DFT results

Rb2Pt(H2O2)(CN)4 (space group C2/c) by r²SCAN -> electron effective mass m* 0.59 m_0
CeRh2As2 (space group P4/nmm) by r²SCAN -> interband contribution to ε_2 at 3 eV 13, interband contribution to ε_2 at 5 eV 8.4
InSn2Se3 (space group Immm) by r2SCAN+rVV10 -> CIELAB lightness L* 80, CIE 1976 a* coordinate 0.00, b* (CIELAB color) -2, C* 2
Ca3Cu4Sn4 (space group C2/m) by r²SCAN -> average Bader volume per Ca atom 15.0 Å³, average Bader volume per Cu atom 19.9 Å³, average Bader volume per Sn atom 31.2 Å³
Fe14CoGe (space group Cmmm) by r²SCAN -> relative change in magnetic moment per unit volumetric strain, (dM/M)/(dV/V) 0.54, bulk modulus 177 GPa
Zr2Pt2Au (space group P4/mbm) by r²SCAN -> average interband dielectric loss factor ε″ over the 800–2500 nm band 35
NaAcRuH6 (space group P3m1) by r²SCAN -> average Bader volume per Na atom 9.0 Å³, average Bader volume per Ac atom 24.3 Å³, average Bader volume per Ru atom 17.4 Å³, average Bader volume per H atom 8.3 Å³
Eu2CrSnO6 (space group Fm-3m) by r2SCAN+U -> magnetization M 1.60 μB per atom
CaYAuSe3 (space group P21/m) by r²SCAN -> mean atomic volume 24.7 A^3/atom
BaCu2Te2 (space group I4/mmm) by r2SCAN+rVV10 -> energy above the ground-state hull 66 meV/atom, cohesive energy 3.92 eV/atom, ρ_calc 6.80 g/cm³, ΔE_f with SOC -0.810 eV/atom
MnPt5 (space group Cmmm) by r²SCAN -> magnetization M 0.86 μB per atom
PbTe3 (space group P4/mmm) by r2SCAN+rVV10 -> elastic stiffness constant C11 75.3 GPa, elastic stiffness constant C12 59.3 GPa, elastic stiffness constant C13 15.2 GPa, elastic stiffness constant C33 114 GPa, elastic stiffness constant C44 2.6 GPa, elastic stiffness constant C66 47.1 GPa